Calculated properties

r²SCAN run on Ge4PdPt3 [No. 6] finished: near-Fermi-level density of states (DOS, window half-width ≈ 0.4 eV) = 0.265 states/eV per atom, highest phonon frequency at q = 0 for the cell used in the calculation = 249.8 cm⁻¹, energy of mixing ΔE_mix (reference states: PtGe and PdGe, both in space group Pnma) = -10.00 meV per atom
MS0 run on Hf3SiO8 [I-42m] finished: formation energy per atom = -3.51 eV per atom
HSE06 run on As2In4NP [No. 82] finished: theoretical energy gap = 0.28 eV
MS2 run on Ag4Ba3CaSn4 [No. 5] finished: near-Fermi-level density of states (DOS, window half-width ≈ 0.4 eV) = 0.362 states/eV per atom